PBE run on tantalum arsenide [P6̄m2] finished: lowest zone-centre optic mode frequency (negative when imaginary) = 237.1 cm⁻¹
PBE+D3(BJ) run on ordered W₀.₅Mo₀.₅Se₂ [P6̄m2] finished: lowest zone-centre optic mode frequency (negative when imaginary) = 28.46 cm⁻¹, mean clamped-ion dielectric constant = 13.73, direction-averaged n(0) = 3.705
MACE-MPA-0 (machine-learned potential) run on SnPbSb₂ [R3m] finished: lowest zone-centre optic mode frequency (negative when imaginary) = 25.52 cm⁻¹
MACE-MPA-0 (machine-learned potential) run on PbZnLa₂Si₂ [Imm2] (remark: doubtful: it relaxed to a cell whose proportions differ from the given one's by over 8%) finished: lowest zone-centre optic mode frequency (negative when imaginary) = -33.46 cm⁻¹
PBEsol run on alpha-germanium telluride, -0.8% biaxial strain in the (11-20) plane finished: lowest zone-centre optic mode frequency (negative when imaginary) = 72.37 cm⁻¹
PBEsol run on antifluorite sodium oxide, +1.6% biaxial strain in the (110) plane finished: lowest zone-centre optic mode frequency (negative when imaginary) = 226.5 cm⁻¹, mean clamped-ion dielectric constant = 3.278, direction-averaged n(0) = 1.810
PBE run on ordered Sc₀.₂₅In₀.₇₅N [Pm3̄m] finished: lowest zone-centre optic mode frequency (negative when imaginary) = 110.7 cm⁻¹
MACE-MPA-0 (machine-learned potential) run on Co2PtSi6 [P-3m1] finished: lowest zone-centre optic mode frequency (negative when imaginary) = 60.94 cm⁻¹
rVV10 run on ordered Ge₀.₇₅Si₀.₂₅ [P4̄m2] finished: lowest zone-centre optic mode frequency (negative when imaginary) = 83.52 cm⁻¹
LDA run on PbCdS₂ [P4/mmm], at 4 GPa finished: lowest zone-centre optic mode frequency (negative when imaginary) = 46.45 cm⁻¹
r2SCAN run on Al₄P₃N [P4̄3m] finished: lowest zone-centre optic mode frequency (negative when imaginary) = 165.1 cm⁻¹
PBEsol run on Ta₂PbLi₂O₇ [I4/mmm] finished: lowest zone-centre optic mode frequency (negative when imaginary) = -49.84 cm⁻¹